DFT results

trigonal Sn3N4 (tin nitride) (#159) by PBE+D3 -> electron effective mass m* 0.13 m₀
TaNbO5 (Pmmm) by SevenNet-l3i5 (machine-learned potential) -> formation enthalpy -2.68 eV per atom